When Al(CH3)2Cl on Al/Sc-terminated Al3Sc(111) in the presence of preadsorbed chlorine (8.6 × 10¹⁴ atoms/cm²) (1.16 nm² cell) is calculated with optB88-vdW//rev-vdW-DF2 (remark: the same calculation in rev-vdW-DF2 missed its lab check on clean surfaces; an adsorbed state may be short-lived), the adsorption energy, with more negative values meaning stronger binding is -0.52 eV.